Computed values

Task: estimate the PBEsol result for Sc-doped polar orthorhombic HfO₂ (Pca2₁) with Sc on 6.25% of cation sites and charge-compensating vacancies on 1.56% of O sites ((001) film, +1% epitaxial strain, one Hf₃₀Sc₂O₆₃ SQS supercell) (remark: not checked against measurements).
Answer: one third of the trace of the static dielectric tensor at fixed strain 23.2, out-of-plane static relative permittivity of the film, strain-clamped 23.4, mean electronic dielectric constant 5.09, static dielectric constant along the long a axis at fixed strain 20.6, ε22^S (static) 25.5 and static relative permittivity εr along the polar c-axis at constant strain 23.4

Q: What does r2SCAN+rVV10 give for tetragonal (P42/nmc) Hf0.5Zr0.5O2 with Al on 12.5% of the cation sites and compensating vacancies on 3.12% of the O sites (clamped to the polar phase's (001) plane at 0% biaxial strain, in its own lowest orientation, one quasi-random Hf14Zr14Al4O62 cell) (remark: this method missed its lab check; the tetragonal cell is distorted, and is tetragonal only on average)?
A: The one third of the trace of the static dielectric tensor at fixed strain is 25.3, the ε⊥ at constant strain (4-fold axis in-plane) is 28.6, the smallest principal static relative permittivity, strain-clamped is 20.9, the intermediate principal low-frequency dielectric constant at constant strain, ionic plus electronic is 25.8 and the greatest principal value of the static relative permittivity tensor at zero strain change is 29.3.

Q: What does LDA give for CaTiO₃ crystallized in a perovskite lattice ((110) film at +2% biaxial strain, space group Pna21, pseudocubic axes a ≤ b, single domain at 0 K and fixed strain) (remark: the same calculation in r2SCAN+rVV10 missed its lab check; the cell is polar, so this may be a frozen ferroelectric's response; r2SCAN+rVV10 overestimates undoped CaTiO3's permittivity)?
A: The average static permittivity ⟨εs⟩ is 137, the static dielectric constant perpendicular to the film is 154, the static relative permittivity along the a axis is 152, the zero-frequency dielectric constant for E ∥ b is 152 and the static εr along c is 105.

Q: What does r²SCAN give for P21/c Hf₀.₅Zr₀.₅O₂ with 3.12% of the cations replaced by Sr, charge-balanced by O vacancies at 1.56% site concentration (epitaxial constraint: polar phase (001), biaxial strain 0%, orientation of lowest energy for this phase, 1 SQS, Zr₁₆Hf₁₅SrO₆₃) (remark: not checked against measurements)?
A: The one third of the trace of the static dielectric tensor at fixed strain is 19.1, the strain-clamped static relative permittivity normal to the film, longest cell axis out of plane and unique twofold axis in plane is 16.2, the mean electronic dielectric constant is 4.68, the smallest principal static relative permittivity, strain-clamped is 15.8, the intermediate principal low-frequency dielectric constant at constant strain, ionic plus electronic is 20.6 and the greatest principal value of the static relative permittivity tensor at zero strain change is 20.9.

Q: What does r²SCAN give for t-phase HfO₂ (P42/nmc) with 6.25% Er (cation-site basis) and 1.56% compensating O vacancies (O-site basis) (epitaxial constraint: polar phase (111), biaxial strain 0%, orientation of lowest energy for this phase, 1 SQS, Hf₃₀Er₂O₆₃) (remark: the same calculation in r2SCAN+rVV10 missed its lab check; the tetragonal cell is distorted, and is tetragonal only on average)?
A: The one third of the trace of the static dielectric tensor at fixed strain is 36.1, the strain-clamped static relative permittivity normal to the film, c axis at about 55° to the normal is 31.2, the smallest principal static relative permittivity, strain-clamped is 21.2, the intermediate principal low-frequency dielectric constant at constant strain, ionic plus electronic is 34.7 and the greatest principal value of the static relative permittivity tensor at zero strain change is 52.6.

Task: estimate the HSE06 result for Sc-doped polar orthorhombic Hf₀.₅Zr₀.₅O₂ (Pca2₁) with Sc on 6.25% of cation sites and charge-compensating vacancies on 1.56% of O sites (zero pressure, one Hf₁₅Zr₁₅Sc₂O₆₃ SQS).
Answer: one third of the trace of the static dielectric tensor at fixed strain 22.4, static dielectric constant along the long a axis at fixed strain 19.5, ε22^S (static) 23.7 and static relative permittivity εr along the polar c-axis at constant strain 24.2

Task: estimate the r²SCAN result for t-phase Hf₀.₅Zr₀.₅O₂ (space group P42/nmc) with 18.8 cation% Ti (zero pressure, one Hf₁₃Zr₁₃Ti₆O₆₄ SQS) (remark: the same calculation in r2SCAN+rVV10 missed its lab check; the tetragonal cell is distorted, and is tetragonal only on average; the cell is held, and may deform if free).
Answer: one third of the trace of the static dielectric tensor at fixed strain 42.3, smallest principal static relative permittivity, strain-clamped 19.9, intermediate principal low-frequency dielectric constant at constant strain, ionic plus electronic 33.5 and greatest principal value of the static relative permittivity tensor at zero strain change 73.6

Q: What does LDA give for t-phase Hf₀.₅Zr₀.₅O₂ (P42/nmc) with 3.12% Ba (cation-site basis) and 1.56% compensating O vacancies (O-site basis) (epitaxial constraint: polar phase (001), biaxial strain -3%, orientation of lowest energy for this phase, 1 SQS, Zr₁₆Hf₁₅BaO₆₃) (remark: the same calculation in r2SCAN+rVV10 missed its lab check; the tetragonal cell is distorted, and is tetragonal only on average)?
A: The one third of the trace of the static dielectric tensor at fixed strain is 27.2, the mechanically clamped static dielectric constant in the film's thickness direction, with the fourfold axis in that direction is 20.6, the smallest principal static relative permittivity, strain-clamped is 20.6, the intermediate principal low-frequency dielectric constant at constant strain, ionic plus electronic is 29.1 and the greatest principal value of the static relative permittivity tensor at zero strain change is 31.9.

Task: estimate the LDA result for P42/nmc Hf₀.₅Zr₀.₅O₂ containing 12.5 cation% La, 6.25 cation% Si and compensating vacancies on 3.12% of O sites (zero pressure, one Hf₁₃Zr₁₃La₄Si₂O₆₂ SQS) (remark: the same calculation in r2SCAN+rVV10 missed its lab check; the tetragonal cell is distorted, and is tetragonal only on average).
Answer: one third of the trace of the static dielectric tensor at fixed strain 25.0, smallest principal static relative permittivity, strain-clamped 23.1, intermediate principal low-frequency dielectric constant at constant strain, ionic plus electronic 24.7 and greatest principal value of the static relative permittivity tensor at zero strain change 27.2

Task: estimate the r2SCAN+rVV10 with PBEsol's Born charges and ε∞ result for TiO₂ in the anatase structure ((100) film at +2% biaxial strain, space group Imma, the ideal anatase cell's axes, single domain at 0 K and fixed strain) (remark: this method missed its lab check).
Answer: average static permittivity ⟨εs⟩ 55.7, static dielectric constant perpendicular to the film 48.9, static relative permittivity along the a axis 48.9, zero-frequency dielectric constant for E ∥ b 89.7 and static εr along c 28.4

Task: estimate the LDA result for TiO₂ with a rutile-type crystal structure ((111) film clamped to the lattice of SnO2, space group Cc, the ideal rutile cell's axes a ≤ b, single domain at 0 K and fixed strain) (remark: the same calculation in r2SCAN+rVV10 missed its lab check; the cell is polar, so this may be a frozen ferroelectric's response; undoped rutile TiO2 comes out much too soft).
Answer: average static permittivity ⟨εs⟩ 110, static dielectric constant perpendicular to the film 144, static relative permittivity along the a axis 70.2, zero-frequency dielectric constant for E ∥ b 70.2 and static εr along c 191

Q: What does r²SCAN give for monoclinic P21/c Hf₀.₅Zr₀.₅O₂ with 6.25% Si substitution on the cation sublattice and 1.56% uncompensated vacancies on the O sublattice (zero pressure, one Hf₁₅Zr₁₅Si₂O₆₃ SQS) (remark: not checked against measurements)?
A: The one third of the trace of the static dielectric tensor at fixed strain is 18.8, the mean electronic dielectric constant is 4.71, the smallest principal static relative permittivity, strain-clamped is 15.9, the intermediate principal low-frequency dielectric constant at constant strain, ionic plus electronic is 19.0 and the greatest principal value of the static relative permittivity tensor at zero strain change is 21.4.

Task: estimate the PBEsol result for rutile TiO2 ((101) film strained 50% of the way to the lattice of RhO2, space group P21/c, the ideal rutile cell's axes, single domain at 0 K and fixed strain) (remark: the same calculation in r2SCAN+rVV10 missed its lab check; functionals disagree over twofold along one direction; undoped rutile TiO2 comes out much too soft).
Answer: average static permittivity ⟨εs⟩ 467, static dielectric constant perpendicular to the film 770, static relative permittivity along the a axis 382, zero-frequency dielectric constant for E ∥ b 266 and static εr along c 750

Task: estimate the LDA result for Y-doped polar orthorhombic Hf₀.₅Zr₀.₅O₂ (Pca2₁) with Y on 12.5% of cation sites and charge-compensating vacancies on 3.12% of O sites ((111) film, 0% epitaxial strain, one Hf₁₄Zr₁₄Y₄O₆₂ SQS supercell) (remark: not checked against measurements).
Answer: one third of the trace of the static dielectric tensor at fixed strain 25.1, out-of-plane static relative permittivity of the film, strain-clamped 25.9, mean electronic dielectric constant 5.14, static dielectric constant along the long a axis at fixed strain 20.9, ε22^S (static) 25.2 and static relative permittivity εr along the polar c-axis at constant strain 29.3

Task: estimate the PBEsol result for monoclinic (P21/c) HfO2 with Mg on 3.12% of the cation sites and compensating vacancies on 1.56% of the O sites (clamped to the polar phase's (111) plane at -2% biaxial strain, in its own lowest orientation, one quasi-random Hf31MgO63 cell) (remark: not checked against measurements; the monoclinic phase is strongly distorted).
Answer: one third of the trace of the static dielectric tensor at fixed strain 20.7, out-of-plane static dielectric constant at constant strain, long axis about 55° and twofold axis about 55° off the film normal, the normal lying in its acute angle 20.0, mean electronic dielectric constant 4.87, smallest principal static relative permittivity, strain-clamped 15.4, intermediate principal low-frequency dielectric constant at constant strain, ionic plus electronic 20.2 and greatest principal value of the static relative permittivity tensor at zero strain change 26.4

Task: estimate the r²SCAN result for Mg-doped polar orthorhombic ZrO₂ (Pca2₁) with Mg on 6.25% of cation sites and charge-compensating vacancies on 3.12% of O sites ((001) film, 0% epitaxial strain, one Zr₃₀Mg₂O₆₂ SQS supercell) (remark: not checked against measurements; linear only in small fields).
Answer: one third of the trace of the static dielectric tensor at fixed strain 31.0, out-of-plane static relative permittivity of the film, strain-clamped 43.8, static dielectric constant along the long a axis at fixed strain 21.2, ε22^S (static) 27.8 and static relative permittivity εr along the polar c-axis at constant strain 43.8